[r2SCAN+U] cubic barium nickel plutonium oxide (Ba₂NiPuO₆) (space group Fm3̄m): μ_0M = 0.33 T
[r2SCAN+U] triclinic MgVP₂O₇ (space group P1̄): μ_0M = 0.29 T
[r2SCAN] monoclinic calcium protactinium neptunium nitride (Ca₃PaNp₂N₆) (space group C2/m): μ_0M = 0.44 T, degree of spin polarisation at the Fermi energy = 99 %
[r2SCAN] Co7Pt6 (space group R-3m): μ_0M = 1.11 T, degree of spin polarisation at the Fermi energy = -69 %
[r2SCAN] orthorhombic FePt₂ intermetallic (space group Cmcm): μ_0M = 1.06 T, degree of spin polarisation at the Fermi energy = -50 %
[r2SCAN] orthorhombic yttrium platinum oxide (YPt₃O₆) (space group Cmmm): μ_0M = 0.028 T, degree of spin polarisation at the Fermi energy = -25 %
[r2SCAN] Fe8GaGe2 (space group Immm): μ_0M = 1.66 T, degree of spin polarisation at the Fermi energy = -10 %
[r2SCAN] monoclinic Sc₂Hf intermetallic (space group C2/m): μ_0M = 0.098 T, degree of spin polarisation at the Fermi energy = 27 %